DFT-r2SCAN gives MAX-phase Nb2GaC a plasma energy (a) of 5.2 eV and a plasma energy (c) of 3.0 eV.

DFT-r2SCAN predicts that hexagonal Zr6CuBi2 in P-62m, hexagonal has a vibrational free energy (50 K) of 26 meV/atom, a vibrational free energy (100 K) of 21 meV/atom, a vibrational free energy (200 K) of 0.0 meV/atom, a vibrational free energy (298 K) of -33 meV/atom, a vibrational free energy (600 K) of -178 meV/atom and a vibrational free energy (1000 K) of -430 meV/atom.

r2SCAN+rVV10 predicts that orthorhombic MgZnSe2 in Pmc2_1, orthorhombic has a rms displacement at 298 K (Se, a) of 0.112 Å, a rms displacement at 298 K (Se, b) of 0.112 Å and a rms displacement at 298 K (Se, c) of 0.110 Å.

r2SCAN + SOC gives electrons in triclinic MoTe4Br in P-1, triclinic (remark: The undoped crystal's own electrons and holes change the coefficient by 10 μV/K or more up to 10¹⁸ per cm³ at 900 K, and the second set's often at heavier doping and lower temperature too. Those values hang on the gap, and on giving electrons and holes the same relaxation time. r2SCAN usually makes a gap too narrow. HSE06 gives these bands a gap of 1.29 eV) a Seebeck coefficient at 300 K (doping 1e+18 per cm³) of -523 μV/K, a Seebeck coefficient at 300 K (doping 1e+19 per cm³) of -330 μV/K, a Seebeck coefficient at 300 K (doping 1e+20 per cm³) of -163 μV/K and a Seebeck coefficient at 300 K (doping 1e+21 per cm³) of -47 μV/K.